AgScSnSe₃ (silver scandium tin selenide) (space group #63) by DFT-r2SCAN → E(VB) − E(VB−1) 0.23 eV
intermetallic Ba₂Au₃Sn (space group #25) by DFT-r2SCAN → volume 29.5 A^3/atom
Nb₂PdTe₆ (niobium palladium telluride) (space group #12) by r2SCAN+rVV10 → interband ε2 at 0.5 eV 8.9, interband ε2 at 0.75 eV 7.7, interband ε2 at 1 eV 15, interband ε2 at 1.25 eV 18, interband ε2 at 1.5 eV 15, interband ε2 at 2 eV 14
intermetallic LaPd₂ZnAl (space group #129) by DFT-r2SCAN → R(450 nm) 49 %, R(550 nm) 63 %, R(633 nm) 59 %, R(650 nm) 60 %
Ag₂Rh₃O₈ (silver rhodium oxide) (space group #12) by DFT-HSE06 → computed E_gap 0.13 eV
LaAg₂Cl₅ (lanthanum silver chloride) (space group #15) by r2SCAN+rVV10 → electric field gradient (EFG) Vzz at silver nuclei -3.18 ×10²¹ V/m², ηQ(Ag) 0.45, electric field gradient (EFG) Vzz at lanthanum nuclei 6.23 ×10²¹ V/m², ηQ(La) 0.83, magnitude of e²qQ/h at the La site 31.0 MHz, highest La NQR frequency 6.16 MHz
Sc2AsTe (space group P63/mmc) by DFT-r2SCAN → magnitude of e²qQ/h at the As site 11.2 MHz, highest As NQR frequency 5.61 MHz, electric field gradient (EFG) Vzz at tellurium nuclei 2.82 ×10²¹ V/m², ηQ(Te) 0.00
CaCu5Si2 (space group Immm) by DFT-r2SCAN → volume 14.7 A^3/atom
WMoSe3S (space group P3m1) by r2SCAN+rVV10 → volume 20.0 A^3/atom
BaPt4In (space group F-43m) by DFT-r2SCAN → avg. Bader charge (Ba) 1.22 e, avg. Bader charge (Pt) -0.49 e, avg. Bader charge (In) 0.72 e
Ca3TiTa3N8 (space group R-3m) by DFT-r2SCAN → volume 12.5 A^3/atom
Tl₃Nd₂DySe₆ (thallium neodymium dysprosium selenide) (space group #12) by r2SCAN+rVV10 shifted to the HSE06 gap → refractive index for 589 nm light polarised parallel to the b-axis 3.00, na(589 nm) 3.00, n(589 nm, E ⊥ ab) 3.07
intermetallic Ni₂CuZn (space group #123) by DFT-r2SCAN → magnitude of e²qQ/h at the Cu site 3.77 MHz, highest Cu NQR frequency 1.88 MHz, electric field gradient (EFG) Vzz at zinc nuclei 0.63 ×10²¹ V/m², ηQ(Zn) 0.00, magnitude of e²qQ/h at the Zn site 1.85 MHz, highest Zn NQR frequency 0.556 MHz
BaCaGeO₄ (space group #11) by DFT-r2SCAN → elastic modulus c44 17.9 GPa, elastic modulus c55 40.0 GPa, elastic modulus c66 12.6 GPa, elastic modulus c15 -24.3 GPa, elastic modulus c25 -2.0 GPa, elastic modulus c35 -5.3 GPa
Tl2SrSnO6 (space group R3) by DFT-r2SCAN → m* of holes parallel to the (001) plane 8.1 m_0, hole effective mass along the c axis 8.4 m_0
δ′-strontium metasilicate by DFT-r2SCAN → avg. Bader charge (Sr) 1.66 e, avg. Bader charge (Si) 3.31 e, avg. Bader charge (O) -1.66 e
intermetallic TaGa (space group #63) by DFT-r2SCAN → unscreened plasma energy of the conduction electrons 3.41 eV, smallest principal value of unscreened ħω_p 3.07 eV, lowest plasmon energy 18.95 eV, solar absorptance of an opaque sample 45 %, visible light transmittance of a 10 nm film 23 %, width of the hyperbolic frequency range 0.00 eV
CoP₄O₁₂ (space group #2) by r2SCAN+U → elastic modulus c11 61.2 GPa, elastic modulus c12 8.6 GPa, elastic modulus c13 -3.8 GPa, elastic modulus c22 30.8 GPa, elastic modulus c23 -0.2 GPa, elastic modulus c33 48.5 GPa
KNaCoCl₄ (potassium sodium cobalt chloride) (space group #11) by r2SCAN+U+rVV10 → DOS effective mass md* of the conduction band 21 m_0, effective density of states in the conduction band at 300 K 2.4e+21 cm⁻³, gap to the next-higher conduction band in the same spin channel 0.00 eV, hole effective mass mh* 18 m_0, hole DOS effective mass 13 m_0, valence band effective density of states Nv at 300 K 1.1e+21 cm⁻³
Ca8PdN4 (space group F-43m) by r2SCAN shifted to the HSE06 gap → α_dir(589 nm) 34 per μm, ideal solar cell efficiency for a 0.5 μm thick absorber with direct absorption only 2.7 %
intermetallic Y₄PtCu₃ (space group #25) by DFT-r2SCAN → real part of the dielectric function at 633 nm -8.8, ε2 at 633 nm 11
Fe3Ni12Rh (space group P4/mmm) by DFT-r2SCAN → net magnetization 1.28 T, spin polarization ratio at the Fermi level -63 %
Mg₃Fe₂O₅ (magnesium iron oxide) (space group #2) by r2SCAN+U → incompressibility 171 GPa [expt.: Mg0.6Fe0.4O (alloy, magnesiowüstite, Fm-3m): bulk modulus = 157 GPa (isothermal, powder XRD compression)]
intermetallic Sc₂Pt₂Ga₃Al (space group #8) by DFT-r2SCAN → volume 16.9 A^3/atom
intermetallic SrAgAuGa₂ (space group #44) by DFT-r2SCAN → resistivity–mean free path product along the worst axis 17.7 ×10⁻¹⁶ Ω m²
BaNiIrO₆ (barium nickel iridium oxide) (space group #149) by r2SCAN+U → largest spin magnetic moment in an atom-centered sphere 1.05 μB
YTcO₄Br (space group #12) by r2SCAN shifted to the HSE06 gap → RI (long-wavelength limit) 2.09, high-frequency relative permittivity 4.39, RI at 589 nm 2.19, Δn(λ → ∞) 0.210, birefringence Δn at 589 nm 0.247, optical absorption edge at 1 μm⁻¹ (direct transitions only) 2.42 eV
BaMnP₂S₈ (space group #147) by DFT-HSE06 → computed E_gap 0.62 eV
intermetallic HfNiRhCu (space group #47) by DFT-r2SCAN → Cu 3d electron count per atom (filled states) 9.7, band center ε_3d − EF of occupied Cu states -3.85 eV
YGa₂Ge (yttrium gallium germanide) (space group #123) by DFT-r2SCAN → Drude plasma energy ħΩ_p 7.58 eV, RMS Fermi velocity 10.5 ×10⁵ m/s, product of electrical resistivity ρ and carrier mean free path λ 9.79 ×10⁻¹⁶ Ω m², minimum plasma energy ħω_p 7.40 eV, plasma frequency along the direction where it is highest 7.92 eV, resistivity–mean free path product along the best axis 9.01 ×10⁻¹⁶ Ω m²
intermetallic BaNi₂Sn (space group #166) by DFT-r2SCAN → unscreened plasma energy of the conduction electrons 4.67 eV, smallest principal value of unscreened ħω_p 1.42 eV, lowest plasmon energy 10.78 eV, solar absorptance of an opaque sample 47 %, visible light transmittance of a 10 nm film 36 %, width of the hyperbolic frequency range 0.64 eV
intermetallic MgAg₄Zn₈ (space group #25) by DFT-r2SCAN → electric field gradient (EFG) Vzz at magnesium nuclei 1.58 ×10²¹ V/m², ηQ(Mg) 0.02, magnitude of e²qQ/h at the Mg site 7.61 MHz, highest Mg NQR frequency 2.28 MHz